DFT results

Compound, Space group, System, Functional, Remark, Formation energy [eV]
trigonal Ba3LaSn2O9, "P-3m1, #164", "neutral Ba-site vacancy (site 1 of 2), 30-atom cell, from the pure elements", GGA-PBEsol, -, 9.22
La2MnIr3P4, P-4m2, "neutral P vacancy (site 1 of 3), 30-atom cell, from the pure elements", GGA-PBEsol, "doubtful: the cells may be in different spin or electronic states, so their differences needn't come from the stated change", 2.23
cubic TiNbFe4, "F-43m, #216", "neutral Fe on the Nb site, 24-atom cell, from the pure elements", GGA-PBEsol, -, 0.96
orthorhombic HfNb2TiO8, "Pmm2, #25", "neutral Nb-site vacancy (site 2 of 2), 24-atom cell, from the pure elements", rMS-RPBEl, doubtful: it includes the strain energy of another functional's geometry, 4.08
TaW2MoSe8, Cm, "neutral Se-on-W antisite (site 2 of 2), 24-atom cell, from the pure elements", rev-vdW-DF2, doubtful: it includes the strain energy of another functional's geometry, 3.70
La6Ge3I5, P-1, "neutral La vacancy (next to 4 Ge and 2 I), 28-atom cell, from the pure elements", GGA-PBEsol, -, 4.71
rhombohedral Ta2PtAl3, "R-3m, #166", "neutral Ta-site vacancy, 24-atom cell, from the pure elements", GAM, doubtful: it includes the strain energy of another functional's geometry, 5.28
monoclinic IrPd3Ni4Si8, "Cm, #8", "neutral C in an interstitial position, 32-atom cell, from the pure elements", HSE, doubtful: it includes the strain energy of another functional's geometry, 2.69
monoclinic TaTi2SnS8, "C2/m, #12", "neutral S-site vacancy (site 3 of 4), 24-atom cell, from the pure elements", rVV10, -, 1.51
Ca2RhPdSn4, Amm2, "neutral Rh-on-Sn antisite (next to 5 Ca, 2 Pd, 1 Rh and 4 Sn), 32-atom cell, from the pure elements", r²SCAN, -, 0.71
orthorhombic HfFe6Ga6, "Immm, #71", "neutral Ga-site vacancy (site 2 of 3), 26-atom cell, from the pure elements", GGA-PBEsol, -, 2.65
K2UF6, P-62m, "neutral F vacancy (5-fold site), 27-atom cell, from the pure elements", SevenNet-l3i5+D3(BJ) (machine-learned potential), -, 4.49